Calculated properties

orthorhombic Ti3SiN [Cmcm] by r²SCAN -> theoretical VBM–CBM gap 0.0 eV
monoclinic ScMgCo4B4(10-1) slab [P21/m], no spin by r²SCAN -> E_surf 2.2 J m⁻²